MoTe2, sheet; HSE06@PBE; computed minimum vertical band gap 1.749 eV
TlBr, 2D sheet, +0.8% biaxial strain in its plane; HSE06@PBE; computed minimum vertical band gap 3.829 eV
HfSnS2Se2, sheet; HSE06 (remark: doubtful: the gap is so narrow that the bands may be crossed or inverted); computed minimum vertical band gap 0.917 eV
Al4B3P7 (Cm); HSE06; computed minimum vertical band gap 1.671 eV
wurtzite Si0.5Ge0.5 (P63mc); HSE06@PBE; computed minimum vertical band gap 1.040 eV
sinoite (Si2N2O); PBEsol+D3(BJ); computed minimum vertical band gap 5.440 eV
Cs2Cu2Br5I (Fmm2), on the lattice of Cs2Au2Br5I; PBE0; computed minimum vertical band gap 1.698 eV
Cs2K3AgO2Te (P-4m2); HSE06@PBE; computed minimum vertical band gap 2.593 eV